First-principles data

At the r2SCAN+rVV10 in VASP level, SnEt4 adsorbed on hydroxylated α-Al2O3(0001), with 15.3 bridging OH per nm² (molecularly adsorbed at 0.73 per nm²) (remark: not checked against measurements) shows an adsorption energy (negative if bound) of -0.80 eV.

At the optB88-vdW//rev-vdW-DF2 level, MoF5* on Mo(110) (remark: the same calculation in rev-vdW-DF2 missed its lab check; some starts fell apart, so it may be short-lived) shows an adsorption energy (negative if bound) of -4.08 eV and a formation energy (against Mo(s), HF(g) and H2(g)) of -5.11 eV.

According to r2SCAN+rVV10 in VASP, atomic F adsorbed on bare IrO2(110) (coverage 0.83 per nm²) (remark: this method missed its lab check; the thin slab distorts) has an adsorption energy (negative if bound) of -4.26 eV and an adsorption energy (against half a free F2 molecule) of -3.42 eV.

At the RPA+rSE@PBEsol//r2SCAN+rVV10 level, Mo(CO)6 adsorbed on H-terminated Si(100)-(2×1) with one H per dimer atom (molecularly adsorbed at 0.85 per nm²) (remark: not checked against measurements) shows an adsorption energy (negative if bound) of -0.43 eV.

At the rev-vdW-DF2 level, SiH3Cl adsorbed on the Co/Si termination of CoSi2(110) (remark: this method missed its lab check; some starts fell apart, so it may be short-lived) shows an adsorption energy (negative if bound) of -0.44 eV and a formation energy (against SiH4(g), HCl(g) and H2(g)) of -1.19 eV.

At the r2SCAN+rVV10//rev-vdW-DF2 level, (CH3)2NNH2(ads) on Ru(0001) with an initial EtCp coverage of 1.9 per nm² (lateral cell area: 1.59 nm²) (remark: the same calculation in rev-vdW-DF2 missed its lab check on clean surfaces) shows an adsorption energy (negative if bound) of -1.32 eV.

At the HSE06-D3//r2SCAN+rVV10 level, SiHCl3 adsorbed on β-Si3N4(0001) with 6.0 NH2 and 6.0 NH per nm² (coverage 0.67 per nm², intact) (remark: not checked against measurements) shows an adsorption energy (negative if bound) of -0.74 eV.

At the RPBE//rev-vdW-DF2 level, NbI5 on the Si-terminated (10-12) surface of NbSi2 (remark: the same calculation in rev-vdW-DF2 missed its lab check; some starts fell apart, so it may be short-lived) shows an adsorption energy (negative if bound) of -1.53 eV and a formation energy (against Nb(s), HI(g) and H2(g)) of -4.59 eV.

According to r2SCAN+rVV10, (3-dimethylaminopropyl)dimethylindium adsorbed on bare bixbyite In2O3(111) (molecularly adsorbed at 0.56 per nm²) (remark: not checked against measurements; partly dissociated, with a bond stretched by over 18%; electrons probably enter the slab's conduction band, so it's sensitive to the cell and method; a lower structure may have been missed) has an adsorption energy (negative if bound) of -2.59 eV.

At the r2SCAN+rVV10//rev-vdW-DF2 level, SiH2(CH3)2* on Cu(111) (remark: the same calculation in rev-vdW-DF2 missed its lab check) shows an adsorption energy (negative if bound) of -0.83 eV and a formation energy (against CH4(g), SiH4(g) and H2(g)) of -0.33 eV.

According to ωB97M-V//r2SCAN+rVV10, PH3 over hydroxylated h-La2O3(0001) (hexagonal, 10.0 OH per nm²) (molecularly adsorbed at 0.83 per nm²) (remark: not checked against measurements; one of several forms of this termination; the surface is metastable, as it has a lower form; a bond of the surface opens) has an adsorption energy (negative if bound) of -0.37 eV.

At the RPBE-D3//r2SCAN+rVV10 level, dicobalt hexacarbonyl tert-butylacetylene adsorbed on amorphous SiO2 with 4.1 Si-CH3 per nm² (molecularly adsorbed at 0.69 per nm²) (remark: not checked against measurements; one small patch, and a learned potential made the glass) shows an adsorption energy (negative if bound) of -0.75 eV.

According to rev-vdW-DF2//r2SCAN+rVV10, BCl3 adsorbate on a bare m-HfO2(-111) slab (molecularly adsorbed at 0.76 per nm²) (remark: not checked against measurements) has an adsorption energy (negative if bound) of -2.57 eV.

At the optB88-vdW//rev-vdW-DF2 level, Al(N(CH3)2)Cl2 on the Al-terminated Al3Ta(110) surface (remark: the same calculation in rev-vdW-DF2 missed its lab check) shows an adsorption energy (negative if bound) of -2.74 eV and a formation energy (against Al(s), CH4(g), NH3(g), HCl(g) and H2(g)) of -3.58 eV.

According to r2SCAN+rVV10//rev-vdW-DF2, CH3Cl adsorbate on Ni-terminated δ-Ni2Si(100) (lattice axes b < a < c) (remark: the same calculation in rev-vdW-DF2 missed its lab check) has an adsorption energy (negative if bound) of -0.90 eV and a formation energy (against CH4(g), HCl(g) and H2(g)) of 0.04 eV.

At the rev-vdW-DF2//r2SCAN+rVV10 level, NF3 on am-InGaZnO4 with a surface OH concentration of 6.9×10¹⁴ cm⁻² (molecularly adsorbed at 0.86 per nm²) (remark: not checked against measurements; one small patch, and a learned potential made the glass; the surface is metastable, as it has a lower form; at best metastable, as a reacted form is lower in r2SCAN+rVV10) shows an adsorption energy (negative if bound) of -0.23 eV.